First-principles data

At the hybrid DFT (HSE06) level, As on Ga's site next to C on As's site in zinc-blende GaAs (space group F-43m) (in its lowest form at each charge) shows an E(−/0) - E_VBM of 1.01 eV, a ∂(ε(0/-1) − E_VBM)/∂P of 27 meV/GPa and a rate of change with pressure of EC − ET for the (0/-1) level of 90 meV/GPa.
At the DD-RSH-CAM level, Zn on Si's site in ZrSiO4 (space group I41/amd) shows an E(2−/−) - E_VBM of 2.68 eV and an E_CBM - E(2−/−) of 5.32 eV.
At the hybrid DFT (HSE06) level, La_Zr in ordered Hf0.5Zr0.5O2 (space group Pc) (overall spin moment 2 μB when the defect charge is +1, 1 μB when it is 0) (remark: the same atoms are lower as another defect; the host itself traps this carrier about as well) shows an E(0/+) - E_VBM of 0.54 eV and an E_CBM - E(0/+) of 5.08 eV.
At the hybrid DFT (HSE06) level, a Sb_Si-Si_i pair in Si (elemental silicon) (overall spin moment 1 μB when the defect charge is +2, 0 μB when it is +1) (remark: it has rearranged away from the named sites; the pair isn't bound at some charges) shows an E(+/2+) - E_VBM of 0.29 eV and an E_CBM - E(+/2+) of 0.85 eV.
At the G₀W₀@r²SCAN + r²SCAN+rVV10 relaxation energies level, Ti_i in ordered Mg0.5Zn0.5Se (space group P-4m2) (alloy with an ordered atomic arrangement) (remark: a lower state may be missing; less sure for a partly filled d or f shell; a charge may not be stable; an unsure finite-size correction; the host's gap may be too narrow; not converged with the cell's size; not checked against measurements) shows an E(3+/4+) - E_VBM of 0.56 eV.
At the r²SCAN+rVV10 with HSE06 band edges level, C_i in galena (lead monosulfide) (space group Fm-3m) (remark: a lower state may be missing; spin-orbit coupling matters here, and is left out; a charge may not be stable; this method missed its lab check) shows an E(+/4+) - E_VBM of 0.20 eV and an E_CBM - E(+/4+) of 0.60 eV.
According to dielectric-dependent range-separated hybrid r²SCAN, Si on Ge's site in free-standing monolayer GeS (puckered) (remark: the defect holds the carrier little better than the perfect sheet does; such values missed their lab check) has an E(+/2+) - E_VBM of -0.38 eV, an E_CBM - E(+/2+) of 3.84 eV and a defect level ε(+2/+1) with respect to the vacuum level of -6.52 eV.
At the DD-RSH-CAM level, Li_Al in normal spinel magnesium aluminium oxide (remark: the host's gap may be too wide) shows an E(2−/−) - E_VBM of 3.43 eV and an E_CBM - E(2−/−) of 5.81 eV.
According to HISS, Ge_Zn in zinc-blende ZnS (overall spin moment 0 μB when the defect charge is +2, 1 μB when it is +1) (remark: this method missed its lab check) has an E(+/2+) - E_VBM of 2.07 eV and an E_CBM - E(+/2+) of 1.85 eV.
According to HISS, S_O in beta-gallium sesquioxide (space group C2/m) (O site with 3 Ga ligands, mean bond length 1.91 Å, net spin moment 0 μB when the charge is +4 and 1 μB when it is +3, metastable geometry at charge +4) (remark: it has rearranged away from the named sites; the same atoms are lower as another defect; one charge is never the lowest (negative U); this method missed its lab check) has an E(3+/4+) - E_VBM of 2.51 eV and an E_CBM - E(3+/4+) of 2.88 eV.
At the DD-r²SCAN level, Si on Zn's site next to a vacancy of O in wurtzite ZnO (space group P63mc) (net spin 1 μB at charge +3 and 0 μB at charge +2) (remark: one charge is never the lowest (negative U); the pair isn't bound at some charges) shows an E(2+/3+) - E_VBM of 1.74 eV and an E_CBM - E(2+/3+) of 1.61 eV.
According to DFT (r2SCAN), a C_Si-C_Si pair in beta-trisilicon tetranitride (N↑ − N↓ equivalent to 1 μB at q = -1 and 0 μB at q = -2, higher-lying local minimum at q = -1) (remark: one charge is never the lowest (negative U); this method missed its lab check) has an E(2−/−) - E_VBM of 0.91 eV and an E_CBM - E(2−/−) of 4.08 eV.